{"compound": "OH-terminated α-cristobalite SiO2(101) with 4.9 single Si-OH groups per nm²", "system": "band of the O-H stretch of hydrogen-bonded OH bonded to Si (2 modes per cell) at the reacting site before the step Hf-O-H* + GaMe3 → Hf-O-GaMe2* + CH4 (earlier: HfCl4 binds at O-H and loses Cl as HCl, then H2O replaces the grafted group's Cl with OH, releasing HCl (three times)), 1.6 nm² cell", "method": "rev-vdW-DF2", "remark": "not checked against measurements", "integrated IR absorption intensity per cell, polarised along the surface normal [km/mol]": 440}